Calculated properties

At the DFT (r2SCAN) level, Ti<sub>4</sub>SbN<sub>2</sub>S [P-6m2] shows an imaginary part of the dielectric constant due to interband transitions at 0.5 eV of 29, an imaginary part of the dielectric constant due to interband transitions at 0.75 eV of 47, an imaginary part of the dielectric constant due to interband transitions at 1 eV of 46, an imaginary part of the dielectric constant due to interband transitions at 1.25 eV of 41, an imaginary part of the dielectric constant due to interband transitions at 1.5 eV of 26 and an imaginary part of the dielectric constant due to interband transitions at 2 eV of 19. According to DFT (r2SCAN), Ba<sub>2</sub>NiCuIn<sub>6</sub> [R-3m] has an imaginary part of the dielectric constant due to interband transitions at 3 eV of 11 and an imaginary part of the dielectric constant due to interband transitions at 5 eV of 4.4. At the DFT (r2SCAN) level, Sr<sub>2</sub>Ag<sub>12</sub>Ga<sub>5</sub> [R-3m] shows an imaginary part of the dielectric constant due to interband transitions at 0.5 eV of 110, an imaginary part of the dielectric constant due to interband transitions at 0.75 eV of 106, an imaginary part of the dielectric constant due to interband transitions at 1 eV of 65, an imaginary part of the dielectric constant due to interband transitions at 1.25 eV of 38, an imaginary part of the dielectric constant due to interband transitions at 1.5 eV of 26 and an imaginary part of the dielectric constant due to interband transitions at 2 eV of 13. At the DFT (r2SCAN) level, Ba<sub>3</sub>Zn<sub>4</sub>Ga<sub>2</sub> [C2/m] shows an imaginary part of the dielectric constant due to interband transitions at 3 eV of 7.2 and an imaginary part of the dielectric constant due to interband transitions at 5 eV of 5.9. At the DFT (r2SCAN) level, Gd<sub>3</sub>Rh<sub>2</sub>Ag [P4/mmm] shows an imaginary part of the dielectric constant due to interband transitions at 0.5 eV of 51, an imaginary part of the dielectric constant due to interband transitions at 0.75 eV of 39, an imaginary part of the dielectric constant due to interband transitions at 1 eV of 29, an imaginary part of the dielectric constant due to interband transitions at 1.25 eV of 23, an imaginary part of the dielectric constant due to interband transitions at 1.5 eV of 16 and an imaginary part of the dielectric constant due to interband transitions at 2 eV of 12. According to DFT (r2SCAN), Sc4BCl6 [Pbam] has an imaginary part of the dielectric constant due to interband transitions at 0.5 eV of 1.9, an imaginary part of the dielectric constant due to interband transitions at 0.75 eV of 0.25, an imaginary part of the dielectric constant due to interband transitions at 1 eV of 0.64, an imaginary part of the dielectric constant due to interband transitions at 1.25 eV of 0.43, an imaginary part of the dielectric constant due to interband transitions at 1.5 eV of 2.0 and an imaginary part of the dielectric constant due to interband transitions at 2 eV of 7.1. According to DFT (r2SCAN), La<sub>2</sub>Rh<sub>4</sub>GaGe<sub>3</sub> [P-4m2] has an imaginary part of the dielectric constant due to interband transitions at 0.5 eV of 63, an imaginary part of the dielectric constant due to interband transitions at 0.75 eV of 56, an imaginary part of the dielectric constant due to interband transitions at 1 eV of 41, an imaginary part of the dielectric constant due to interband transitions at 1.25 eV of 24, an imaginary part of the dielectric constant due to interband transitions at 1.5 eV of 18 and an imaginary part of the dielectric constant due to interband transitions at 2 eV of 14. According to DFT (r2SCAN), Mg4Pt2AlSi [P-6m2] has an imaginary part of the dielectric constant due to interband transitions at 3 eV of 14 and an imaginary part of the dielectric constant due to interband transitions at 5 eV of 7.8. At the DFT (r2SCAN) level, Ba2YPdO6 [Fm-3m] shows an imaginary part of the dielectric constant due to interband transitions at 0.5 eV of 2.5, an imaginary part of the dielectric constant due to interband transitions at 0.75 eV of 1.9, an imaginary part of the dielectric constant due to interband transitions at 1 eV of 2.8, an imaginary part of the dielectric constant due to interband transitions at 1.25 eV of 1.6, an imaginary part of the dielectric constant due to interband transitions at 1.5 eV of 0.83 and an imaginary part of the dielectric constant due to interband transitions at 2 eV of 0.37. According to DFT (r2SCAN), VWMo<sub>6</sub> [Cmmm] has an imaginary part of the dielectric constant due to interband transitions at 3 eV of 23 and an imaginary part of the dielectric constant due to interband transitions at 5 eV of 21. At the DFT (r2SCAN) level, Sc2GeAs [R-3m] shows an imaginary part of the dielectric constant due to interband transitions at 0.5 eV of 21, an imaginary part of the dielectric constant due to interband transitions at 0.75 eV of 22, an imaginary part of the dielectric constant due to interband transitions at 1 eV of 16, an imaginary part of the dielectric constant due to interband transitions at 1.25 eV of 16, an imaginary part of the dielectric constant due to interband transitions at 1.5 eV of 22 and an imaginary part of the dielectric constant due to interband transitions at 2 eV of 10. At the DFT (r2SCAN) level, MgHfPt [P4/nmm] shows an imaginary part of the dielectric constant due to interband transitions at 3 eV of 9.7 and an imaginary part of the dielectric constant due to interband transitions at 5 eV of 8.6. According to DFT (r2SCAN), Mo<sub>15</sub>Se<sub>19</sub> [R-3c] has an imaginary part of the dielectric constant due to interband transitions at 3 eV of 10 and an imaginary part of the dielectric constant due to interband transitions at 5 eV of 11. At the DFT (r2SCAN) level, BaAu<sub>2</sub>Ge<sub>2</sub> [P4/nmm] shows an imaginary part of the dielectric constant due to interband transitions at 3 eV of 11 and an imaginary part of the dielectric constant due to interband transitions at 5 eV of 6.7. According to DFT (r2SCAN), Cu<sub>2</sub>AgAu<sub>9</sub> [P4/mmm] has an imaginary part of the dielectric constant due to interband transitions at 3 eV of 8.1 and an imaginary part of the dielectric constant due to interband transitions at 5 eV of 4.5. At the DFT (r2SCAN) level, LaRhAu<sub>2</sub> [I4/mmm] shows an imaginary part of the dielectric constant due to interband transitions at 0.5 eV of 9.1, an imaginary part of the dielectric constant due to interband transitions at 0.75 eV of 19, an imaginary part of the dielectric constant due to interband transitions at 1 eV of 17, an imaginary part of the dielectric constant due to interband transitions at 1.25 eV of 19, an imaginary part of the dielectric constant due to interband transitions at 1.5 eV of 23 and an imaginary part of the dielectric constant due to interband transitions at 2 eV of 29. According to DFT (r2SCAN), NiRh<sub>5</sub>Zn<sub>6</sub> [Immm] has an imaginary part of the dielectric constant due to interband transitions at 0.5 eV of 35, an imaginary part of the dielectric constant due to interband transitions at 0.75 eV of 20, an imaginary part of the dielectric constant due to interband transitions at 1 eV of 15, an imaginary part of the dielectric constant due to interband transitions at 1.25 eV of 12, an imaginary part of the dielectric constant due to interband transitions at 1.5 eV of 12 and an imaginary part of the dielectric constant due to interband transitions at 2 eV of 17. According to DFT (r2SCAN), Ho<sub>3</sub>Pt<sub>2</sub>Ga<sub>9</sub> [Immm] has an imaginary part of the dielectric constant due to interband transitions at 3 eV of 18 and an imaginary part of the dielectric constant due to interband transitions at 5 eV of 9.3. According to DFT (r2SCAN), ScNi5Al2 [I4/mmm] has an imaginary part of the dielectric constant due to interband transitions at 3 eV of 14 and an imaginary part of the dielectric constant due to interband transitions at 5 eV of 13. At the DFT (r2SCAN) level, ZrCu<sub>4</sub>Al<sub>8</sub> [I4/mmm] shows an imaginary part of the dielectric constant due to interband transitions at 3 eV of 26 and an imaginary part of the dielectric constant due to interband transitions at 5 eV of 7.3. At the r²SCAN+rVV10 level, Sr<sub>2</sub>PtAs<sub>3</sub> [Fmmm] shows an imaginary part of the dielectric constant due to interband transitions at 3 eV of 13 and an imaginary part of the dielectric constant due to interband transitions at 5 eV of 7.1. At the DFT (r2SCAN) level, Mg<sub>2</sub>Pd<sub>5</sub>Bi [Pbam] shows an imaginary part of the dielectric constant due to interband transitions at 0.5 eV of 95, an imaginary part of the dielectric constant due to interband transitions at 0.75 eV of 58, an imaginary part of the dielectric constant due to interband transitions at 1 eV of 39, an imaginary part of the dielectric constant due to interband transitions at 1.25 eV of 35, an imaginary part of the dielectric constant due to interband transitions at 1.5 eV of 33 and an imaginary part of the dielectric constant due to interband transitions at 2 eV of 20. At the DFT (r2SCAN) level, BaPd<sub>2</sub>InGa [P4/nmm] shows an imaginary part of the dielectric constant due to interband transitions at 0.5 eV of 80, an imaginary part of the dielectric constant due to interband transitions at 0.75 eV of 53, an imaginary part of the dielectric constant due to interband transitions at 1 eV of 40, an imaginary part of the dielectric constant due to interband transitions at 1.25 eV of 27, an imaginary part of the dielectric constant due to interband transitions at 1.5 eV of 20 and an imaginary part of the dielectric constant due to interband transitions at 2 eV of 12. At the DFT (r2SCAN) level, Dy<sub>3</sub>Ir<sub>3</sub>Ga<sub>8</sub> [Immm] shows an imaginary part of the dielectric constant due to interband transitions at 0.5 eV of 54, an imaginary part of the dielectric constant due to interband transitions at 0.75 eV of 33, an imaginary part of the dielectric constant due to interband transitions at 1 eV of 34, an imaginary part of the dielectric constant due to interband transitions at 1.25 eV of 25, an imaginary part of the dielectric constant due to interband transitions at 1.5 eV of 20 and an imaginary part of the dielectric constant due to interband transitions at 2 eV of 20.